Calculated properties

ordered HfGe₀.₅Si₀.₅O₄ [P4̄m2, tetragonal], +1% biaxial strain in the (001) plane / GW (G0W0@PBEsol) / computed smallest direct gap: 5.346 eV